Computed values

With rev-vdW-DF2, we obtain for Cu-for-Mo substitution in a freestanding 2H-phase MoS$_2$ monolayer (remark: such values missed their lab check) a (−/2−) CTL above the VBM of 2.07 eV, a (−/2−) CTL below the CBM of -0.35 eV and a vacuum-referenced (-1/-2) charge transition level of -4.09 eV.
Calculations on an O vacancy (charge +1; the missing O was bonded to 2 In and 2 Zn; nearest metals In at 1.9 Å, In at 2.2 Å, Zn at 2.4 Å, Zn at 3.1 Å and Zn at 3.6 Å) in amorphous InGaZnO4 of low density (5.53 g/cm³) with LAK on r2SCAN geometries (remark: not checked against measurements; a learned potential made the glass; this form is never the stable one in HSE06) yield a standard deviation of the complete electron paramagnetic resonance line shape from hyperfine coupling to indium, gallium and hydrogen nuclei of 288.7 mT, a standard deviation of the full EPR spectrum due to In, Ga and H hyperfine splittings excluding the largest-contributing nucleus of 98.5 mT and a spin participation ratio (as a fraction of a cell of about 170 atoms) of 0.059.
With scalar-relativistic MP2, we obtain for an isolated pair of neutral B and Co atoms (lowest electronic state found, head-on collision, by centre-of-mass energy) (remark: not checked against measurements) a closest-approach distance at 100 eV of 0.674 angstrom, a closest-approach distance at 300 eV of 0.4972 angstrom, a closest-approach distance at 1000 eV of 0.3147 angstrom and a closest-approach distance at 3000 eV of 0.1939 angstrom.
Calculations on a substrate-free film of 5 cation layers cut parallel to (0001) from a wurtzite-type GaN crystal (P63mc) (bare) with LDA on r2SCAN+rVV10 geometries (remark: not checked against measurements; unsure, as the film's gap is nearly or fully closed in r2SCAN+rVV10; it may have no barrier to the lower form; only metastable) yield a vacuum level step across the film (positive-polarization side minus negative-polarization side) of -2.51 eV.
With harmonic transition-state theory on rev-vdW-DF2, we obtain for the reaction chain-C6* → CCCCC* + C* on Si-terminated NiSi2(111) (chain-C6: a chain of bare carbon atoms) (remark: this method missed its lab check on barriers; the surface itself rearranges; no saddle, and the path may rise further) a log10 of the forward rate constant in s⁻¹ at 200 °C of -4.7, a log10 of the forward rate constant in s⁻¹ at 300 °C of -1.1, a log10 of the forward rate constant in s⁻¹ at 400 °C of 1.4 and a 300 °C reverse rate constant per site at unit coverages, log10(k/s⁻¹) of 13.1.
Calculations on an O atom (neighbours Ga at 1.80 Å (which has 4 O), Ga at 1.83 Å (4 O), Ga at 2.34 Å (5 O); 2.99 Å from the defect) at an O vacancy (charge +2; the missing O was bonded to 1 Ga and 2 Zn; nearest metals Zn at 2.4 Å, Zn at 2.6 Å, Ga at 2.8 Å, Ga at 3.4 Å and Ga at 3.4 Å) in amorphous multicomponent oxide with In, Ga and Zn cations in a mole ratio of 1:3:2 with HSE06 ΔSCF on r2SCAN geometries (remark: not checked against measurements; a learned potential made the glass; without the cell's charged background, about 0.2 eV higher per unit of positive charge) yield a ΔE$_B$(O 1s) with respect to the pristine-film O average of 0.01 eV.
With ωB97X-D3(BJ), we obtain for gaseous NbI4 (name: niobium tetraiodide) a vibrational zero-point energy of 0.079 eV, a lowest harmonic frequency of 23 cm⁻¹ and an ω$_{max}$ (harmonic) of 302 cm⁻¹.
Calculations on free-standing 1T-SnSe$_2$ monolayer with Zn at the Sn site with HSE (remark: a lower bound, as the guest's own compounds aren't counted; not checked against measurements) yield a Sn-rich formation energy for charge state q = 0, with zinc supplied from its hcp metal of 0.96 eV and a Se-rich formation energy for charge state q = 0, with zinc supplied from its hcp metal of -0.26 eV.
With r2SCAN+rVV10, we obtain for P incorporated on the As sublattice in α-As$_2$Te$_3$ (on the 4i site with 3 Te neighbours at a mean 2.67 Å) a nearest-neighbour P–Te distance, charge state 0 of 2.51 angstrom and a P off-site displacement, q = 0 of 0.12 angstrom.
Calculations on the etch step (*Si)2(*SiCl)Si• + HBr(g) → (*Si)2(*SiCl)SiBr + H(g) (the dangling bond taking Br from HBr) on Si(100)-(2×1):Cl with one Cl on each dimer atom (1.18 nm² cell) with r2SCAN+rVV10 (remark: not checked against measurements) yield an adsorption energy E$_{ads}$ prior to reaction, with negative values for exothermic adsorption of -0.25 eV, an overall reaction energy, separated reactants to separated products of 0.31 eV, an energy of reaction from the isolated reactants to the adsorbed products, without desorption of 0.24 eV and an energy of the desorbed gaseous product relative to its adsorbed state of 0.08 eV.
With rev-vdW-DF2//r2SCAN+rVV10, we obtain for the reaction Sn (second layer) + Si (top layer) → Sn (top layer) + Si (second layer) (direct exchange between the top two layers; the two bonded atoms swap places directly, with no adatom or vacancy to help) on adsorbate-free Si(001)-(2×1) strained biaxially by −1.5% in the surface plane (2.29 nm² cell) (remark: not checked against measurements; a bare dimer is flat rather than buckled in some state) a reaction energy of -0.47 eV and a best-site reaction energy to the product, among the sites sampled of -0.81 eV.
With transition-state theory on optB88-vdW//r2SCAN+rVV10, we obtain for the reaction O-[C4H12NSi]* + CoCp2 → O-Co(C5H5)* + [C4H12NSi]C5H5 (CoCp2 = bis(cyclopentadienyl)cobalt) at a full inhibitor layer of bis(dimethylamino)dimethylsilane (bound by SiMe2(NMe2)2 + H* → SiC4H12N* + C2H7N; 2.1 per nm²) on a-SiO$_2$ with an OH site density of 4.1 sites/nm² (1.45 nm² cell, gas at 10 Pa) (remark: not checked against measurements; from a constrained structure, not a true saddle; its electronic state is in doubt; one patch of a glass that a learned potential made; the slab has a lower form; with estimated vibrations) a decadic logarithm of the rate coefficient in s⁻¹ for reaction out of the adsorbed state at 250 °C of -31.1.